Calculated properties

Compound  Space group  Case  Functional  Remark  Result
Sr2Rh4Sn3Sb  P-4m2  neutral Sb-on-Rh antisite (site 2 of 3), 30-atom cell  HISS  -  density of states within about 0.4 eV of the Fermi level 0.377 states/eV per atom
Sc<sub>4</sub>Si<sub>2</sub>C  Fmmm, orthorhombic  -  r²SCAN  -  density of states within about 0.4 eV of the Fermi level 0.236 states/eV per atom
Ni2P2U  #139  -  r²SCAN  -  density of states within about 0.4 eV of the Fermi level 0.943 states/eV per atom; spin polarisation near the Fermi level 47.13 %; largest spin moment on one atom 2.118 μB
Zr7TaHg8  I4/mmm  middle pair  r²SCAN  -  density of states within about 0.4 eV of the Fermi level 0.843 states/eV per atom; interaction energy of the pair (negative for attraction) -0.045 eV
Ir<sub>3</sub>B<sub>2</sub>  Fdd2, orthorhombic  -  r²SCAN  -  density of states within about 0.4 eV of the Fermi level 0.533 states/eV per atom
Zn<sub>2</sub>Au<sub>2</sub>La  I4/mmm, tetragonal  zinc-site magnesium, 1 out of 10  r2SCAN-L  -  density of states within about 0.4 eV of the Fermi level 0.567 states/eV per atom
La<sub>6</sub>AsP<sub>2</sub>Te<sub>3</sub>  P-1, triclinic  neutral vacant tellurium site (site 1 of 2), 36-atom host supercell  GGA-PBEsol  -  density of states within about 0.4 eV of the Fermi level 0.491 states/eV per atom
Cu<sub>2</sub>GeS<sub>3</sub>  Imm2, orthorhombic  germanium-site selenium, 1 out of 5  HSE  doubtful: the average over energy may be far from the value at the Fermi level itself, and can even change the other way  density of states within about 0.4 eV of the Fermi level 0.036 states/eV per atom
MoN  P3m1, trigonal  molybdenum-site tungsten, 1 out of 18  r2SCAN+rVV10  -  density of states within about 0.4 eV of the Fermi level 0.543 states/eV per atom
FeB-type ZrSi  -  -  optB88-vdW  -  density of states within about 0.4 eV of the Fermi level 0.321 states/eV per atom
ZrSi2  C2/c  Mn substituting for Zr, 1 in 10  GGA-PBEsol  -  density of states within about 0.4 eV of the Fermi level 0.291 states/eV per atom; spin polarisation near the Fermi level 3.01 %; net spin moment of the cell 2.998 μB; largest spin moment on one atom 2.627 μB
Pt<sub>6</sub>Ba<sub>2</sub>GeAs  R-3m, rhombohedral  arsenic-site phosphorus, 1 out of 4  r2SCAN+rVV10  -  density of states within about 0.4 eV of the Fermi level 0.364 states/eV per atom